Calculated properties

ZnInGaO4 [R3m], vacancy on O's site, ordered model, (3 Ga + 1 Zn)-coordinated O site, neutral, 1e20 defects/cm³ by HSE06 (partly with r²SCAN force constants) + T-matrix and Boltzmann transport (remark: the same calculation in r2SCAN missed its lab check; the real, disordered material conducts heat much less well; a lower structure may have been missed; this charge state may not be the stable one) → κ$_{lat}$ perpendicular to c at 300 K 23.3 W/m-K, phonon thermal conductivity parallel to the c-axis at T = 300 K 18.1 W/m-K